First-principles data

Compound, Symmetry, Method, Result
rock-salt LuSe, -, r2SCAN, number of 5d electrons per lutetium atom in filled states 2.3; number of 4f electrons per lutetium atom in filled states 14; occupied Lu 4f band center relative to the Fermi level -6.52 eV; number of 4p electrons per selenium atom in filled states 4.5; occupied Se 4p band center relative to the Fermi level -5.81 eV
La6AuZn2, Fmmm, r2SCAN, number of 5d electrons per lanthanum atom in filled states 2.4; occupied La 5d band center relative to the Fermi level -1.30 eV; number of 4f electrons per lanthanum atom in filled states 0.1; occupied La 4f band center relative to the Fermi level -0.95 eV; number of 5d electrons per gold atom in filled states 9.5; occupied Au 5d band center relative to the Fermi level -4.87 eV
Eu2AuGe3, "Fmmm, No. 69", r2SCAN, number of 4s electrons per germanium atom in filled states 1.3; occupied Ge 4s band center relative to the Fermi level -9.13 eV; number of 4p electrons per germanium atom in filled states 2.9; occupied Ge 4p band center relative to the Fermi level -3.19 eV
Mn2Rh6B, "Fm-3m, No. 225", r2SCAN, number of 3d electrons per manganese atom in filled states 5.4; occupied Mn 3d band center relative to the Fermi level -2.82 eV; number of 4d electrons per rhodium atom in filled states 8.3; occupied Rh 4d band center relative to the Fermi level -2.81 eV; number of 2p electrons per boron atom in filled states 2.4; occupied B 2p band center relative to the Fermi level -5.13 eV
K2SmBiSe4, "P2/m, No. 10", r²SCAN+rVV10, number of 4p electrons per selenium atom in filled states 4.9; band center ε_4p − E_VBM of occupied Se states -1.42 eV
Ca3Pt4Ga2, "C2/m, No. 12", r2SCAN, number of 5d electrons per platinum atom in filled states 9.2; occupied Pt 5d band center relative to the Fermi level -3.29 eV; number of 4s electrons per gallium atom in filled states 1.4; occupied Ga 4s band center relative to the Fermi level -6.78 eV; number of 4p electrons per gallium atom in filled states 2.5; occupied Ga 4p band center relative to the Fermi level -3.23 eV
ThPt2Ge2, "P4/nmm, No. 129", r2SCAN, number of 6d electrons per thorium atom in filled states 2.8; occupied Th 6d band center relative to the Fermi level -2.97 eV; number of 5f electrons per thorium atom in filled states 0.6; occupied Th 5f band center relative to the Fermi level -2.11 eV; number of 5d electrons per platinum atom in filled states 8.9; occupied Pt 5d band center relative to the Fermi level -4.16 eV
C11H17N3O3, "Pc, No. 7", r²SCAN+rVV10, number of 2p electrons per nitrogen atom in filled states 3.3; band center ε_2p − E_VBM of occupied N states -5.35 eV
K3Tl(SO4)2, "P-3m1, No. 164", r2SCAN, number of 3p electrons per sulfur atom in filled states 1.2; band center ε_3p − E_VBM of occupied S states -5.94 eV; number of 2p electrons per oxygen atom in filled states 4.9; band center ε_2p − E_VBM of occupied O states -2.69 eV
Bi3VO7, "P-1, No. 2", r2SCAN, number of 6s electrons per bismuth atom in filled states 1.7; band center ε_6s − E_VBM of occupied Bi states -8.07 eV; number of 6p electrons per bismuth atom in filled states 1.3; band center ε_6p − E_VBM of occupied Bi states -3.53 eV; number of 3d electrons per vanadium atom in filled states 3.0; band center ε_3d − E_VBM of occupied V states -3.57 eV
AgCuNiF6, "P-1, No. 2", r²SCAN+U, number of 2p electrons per fluorine atom in filled states 5.7; band center ε_2p − E_VBM of occupied F states -3.66 eV
Sr2NiSbO6, "C2/m, No. 12", r²SCAN+U, number of 2p electrons per oxygen atom in filled states 5.2; occupied O 2p band center relative to the Fermi level -2.27 eV
Fr2KLuCl6, "Fm-3m, No. 225", r²SCAN+rVV10, number of 3p electrons per potassium atom in filled states 6.0; band center ε_3p − E_VBM of occupied K states -10.73 eV; number of 5d electrons per lutetium atom in filled states 1.8; number of 4f electrons per lutetium atom in filled states 14; band center ε_4f − E_VBM of occupied Lu states -2.19 eV; number of 3p electrons per chlorine atom in filled states 5.6
Cs2NiPu3O12, "P-1, No. 2", r²SCAN+U, number of 5f electrons per plutonium atom in filled states 4.7; band center ε_5f − E_VBM of occupied Pu states -2.18 eV; number of 2p electrons per oxygen atom in filled states 4.5; band center ε_2p − E_VBM of occupied O states -2.72 eV
NiRh4Ge2, "R-3m, No. 166", r2SCAN, number of 3d electrons per nickel atom in filled states 8.7; occupied Ni 3d band center relative to the Fermi level -2.33 eV; number of 4d electrons per rhodium atom in filled states 8.4; occupied Rh 4d band center relative to the Fermi level -2.68 eV; number of 4s electrons per germanium atom in filled states 1.4; occupied Ge 4s band center relative to the Fermi level -9.63 eV
Ba7In4, "P-6m2, No. 187", r2SCAN, number of 5p electrons per barium atom in filled states 6.0; occupied Ba 5p band center relative to the Fermi level -14.37 eV; number of 5s electrons per indium atom in filled states 1.5; occupied In 5s band center relative to the Fermi level -4.81 eV; number of 5p electrons per indium atom in filled states 3.2; occupied In 5p band center relative to the Fermi level -0.93 eV
BaNi(SeO3)2, "C2/c, No. 15", r²SCAN+U, number of 2p electrons per oxygen atom in filled states 5.0; band center ε_2p − E_VBM of occupied O states -2.77 eV
BaCu2Ga2Al, "Cmcm, No. 63", r2SCAN, number of 5p electrons per barium atom in filled states 5.9; occupied Ba 5p band center relative to the Fermi level -13.83 eV; number of 3d electrons per copper atom in filled states 9.7; occupied Cu 3d band center relative to the Fermi level -3.56 eV; number of 4s electrons per gallium atom in filled states 1.3; occupied Ga 4s band center relative to the Fermi level -6.61 eV
GaTaOBr4, "C2, No. 5", r²SCAN+rVV10, number of 2p electrons per oxygen atom in filled states 4.8; band center ε_2p − E_VBM of occupied O states -4.04 eV; number of 4p electrons per bromine atom in filled states 5.2; band center ε_4p − E_VBM of occupied Br states -2.37 eV
Fe7Co, "P2/m, No. 10", r2SCAN, number of 3d electrons per iron atom in filled states 6.8; occupied Fe 3d band center relative to the Fermi level -2.34 eV; number of 3d electrons per cobalt atom in filled states 7.7; occupied Co 3d band center relative to the Fermi level -2.66 eV
Rb2Fe(SO4)2·6H2O Tutton salt, -, r²SCAN+U, number of 4p electrons per rubidium atom in filled states 6.0; band center ε_4p − E_VBM of occupied Rb states -10.20 eV; number of 3d electrons per iron atom in filled states 6.2; band center ε_3d − E_VBM of occupied Fe states -3.08 eV; number of 1s electrons per hydrogen atom in filled states 0.4; band center ε_1s − E_VBM of occupied H states -8.84 eV
BaAl11, "I41/amd, No. 141", r2SCAN, number of 5p electrons per barium atom in filled states 5.9; occupied Ba 5p band center relative to the Fermi level -13.64 eV; number of 3p electrons per aluminum atom in filled states 2.1; occupied Al 3p band center relative to the Fermi level -4.03 eV
La3Fe2Ga3, "C2/m, No. 12", r2SCAN, number of 5d electrons per lanthanum atom in filled states 2.2; occupied La 5d band center relative to the Fermi level -2.02 eV; number of 4f electrons per lanthanum atom in filled states 0.2; occupied La 4f band center relative to the Fermi level -1.24 eV; number of 3d electrons per iron atom in filled states 6.8; occupied Fe 3d band center relative to the Fermi level -2.28 eV
Cs2Pb(OH)6, "R-3, No. 148", r2SCAN, number of 2p electrons per oxygen atom in filled states 5.0; band center ε_2p − E_VBM of occupied O states -1.79 eV; number of 1s electrons per hydrogen atom in filled states 0.3; band center ε_1s − E_VBM of occupied H states -4.55 eV
C14H18Cl2N2Pd, P-1, r²SCAN+rVV10, number of 2p electrons per nitrogen atom in filled states 3.5; band center ε_2p − E_VBM of occupied N states -5.35 eV; number of 1s electrons per hydrogen atom in filled states 0.7; band center ε_1s − E_VBM of occupied H states -5.55 eV; number of 4d electrons per palladium atom in filled states 8.7; band center ε_4d − E_VBM of occupied Pd states -1.50 eV
RbHgTlTe, "F-43m, No. 216", r²SCAN+rVV10, number of 4p electrons per rubidium atom in filled states 6.0; band center ε_4p − E_VBM of occupied Rb states -11.19 eV; number of 5d electrons per mercury atom in filled states 10; band center ε_5d − E_VBM of occupied Hg states -6.48 eV; number of 6s electrons per thallium atom in filled states 1.9; band center ε_6s − E_VBM of occupied Tl states -5.14 eV
LiMnNp2O8, "Cmmm, No. 65", r²SCAN+U, number of 3d electrons per manganese atom in filled states 4.8; band center ε_3d − E_VBM of occupied Mn states -3.61 eV; number of 6d electrons per neptunium atom in filled states 1.6; band center ε_6d − E_VBM of occupied Np states -3.68 eV; number of 5f electrons per neptunium atom in filled states 3.6; band center ε_5f − E_VBM of occupied Np states -1.71 eV
Ba4RhI2Cl, "P2/m, No. 10", r²SCAN+rVV10, number of 3p electrons per chlorine atom in filled states 5.8; occupied Cl 3p band center relative to the Fermi level -6.77 eV
LiFeF5, "C2/c, No. 15", r²SCAN+U, number of 3d electrons per iron atom in filled states 5.4; band center ε_3d − E_VBM of occupied Fe states -5.25 eV; number of 2p electrons per fluorine atom in filled states 5.6; band center ε_2p − E_VBM of occupied F states -2.09 eV
Y2FeNiAl4, "Amm2, No. 38", r2SCAN, number of 3p electrons per aluminum atom in filled states 2.3; occupied Al 3p band center relative to the Fermi level -2.74 eV
YbGeTe3, "P-31m, No. 162", r²SCAN+rVV10, number of 5s electrons per tellurium atom in filled states 1.7; occupied Te 5s band center relative to the Fermi level -10.35 eV; number of 5p electrons per tellurium atom in filled states 4.3; occupied Te 5p band center relative to the Fermi level -1.79 eV
Ra2SrRuO6, "Fm-3m, No. 225", r2SCAN, number of 4d electrons per ruthenium atom in filled states 5.4; occupied Ru 4d band center relative to the Fermi level -4.77 eV; number of 2p electrons per oxygen atom in filled states 5.1; occupied O 2p band center relative to the Fermi level -2.42 eV